## gaseous GaMe2(nPr), name: dimethyl(propyl)gallium
binary-encounter-Bethe (BEB) theory on G0W0 levels//ωB97X-D3(BJ) results
remark: not checked against measurements
Maxwellian electron-impact ionization rate coefficient at Te = 2 eV: 4.5e-16 m³/s
Maxwellian electron-impact ionization rate coefficient at Te = 3 eV: 3.8e-15 m³/s
Maxwellian electron-impact ionization rate coefficient at Te = 5 eV: 2.5e-14 m³/s
Maxwellian electron-impact ionization rate coefficient at Te = 10 eV: 1.3e-13 m³/s

## gaseous NiH(dmamp), name: (1-dimethylamino-2-methyl-2-propoxo)hydridonickel
binary-encounter-Bethe (BEB) theory on Hartree-Fock orbitals with an ωB97M-V threshold results
remark: not checked against measurements; its ionization threshold is unsure
Maxwellian electron-impact ionization rate coefficient at Te = 2 eV: 4e-16 m³/s
Maxwellian electron-impact ionization rate coefficient at Te = 3 eV: 3.3e-15 m³/s
Maxwellian electron-impact ionization rate coefficient at Te = 5 eV: 2.2e-14 m³/s
Maxwellian electron-impact ionization rate coefficient at Te = 10 eV: 1.3e-13 m³/s